We ran GFN1-xTB (tight binding) on the point defect As_Se (site 4 of 4) in trigonal NbWSe4 (P-3m1) (1 in 24) and found that its density of states within about 0.4 eV of the Fermi level is 0.643 states/eV per atom.

When NaSbN2 (I-42d) is calculated with PET-MAD-S 1.6 (machine-learned potential), the formation energy is 0.06 eV per atom.

We ran DFT-LDA on rhombohedral Sc4ZrTi2O12 (R-3) and found that its hole mass (harmonic mean over directions) is 1.202 m_e.

We ran MACE-MPA-0+D3(BJ) (machine-learned potential) on monoclinic ordered SnSe1.25S0.75 (Cm) and found that its volume is 24.3 Å³ per atom.

We ran DFT (PBEsol) on the point defect Al_Cu⁰ in fluorite-type Al2Cu (24-atom cell) and found that its mean outward shift of the defect site's first shell of neighbours is 0.126 Å and its largest shift of a host atom is 0.126 Å.

We ran DFT (r2SCAN) on Ba-122 (Ba-122) (remark: doubtful) and found that its density of states within about 0.2 eV of the Fermi level is 0.615 states/eV per atom.

When hexagonal-diamond germanium(0001) surface (P63/mmc) (16.7 Å film, hydrogen-capped) is calculated with DFT (PBE), the distance between the film's outermost nuclei other than H is 14.10 Å and the shortest distance between two atoms other than H is 2.476 Å.

When a (100) thin film of ordered Mg0.8Zn0.2O (about 13 Å thick ({211} on the underlying cubic axes)) is calculated with PBE+D3(BJ), the ionization potential is 4.27 eV.

When a neutral W vacancy in WMoSeTe3 (P3m1) (24-atom cell) is calculated with rev-vdW-DF2, the mean outward shift of the defect site's first shell of neighbours is -0.085 Å and the largest shift of a host atom is 0.311 Å.

We ran DFT (PBEsol) on B substituting for C in rock-salt TiC (Fm-3m) (1 in 16) and found that its density of states within about 0.4 eV of the Fermi level is 0.174 states/eV per atom.

We ran RPBE on cubic Mo3Ru (Fm-3m) and found that its density of states within about 0.4 eV of the Fermi level is 1.371 states/eV per atom.

We ran DFT (PBE) on the point defect V_Ga⁰ (site 1 of 2) in rhombohedral LaBiGa2O6 (R3) (30-atom cell, from the pure elements) and found that its formation energy is 6.41 eV.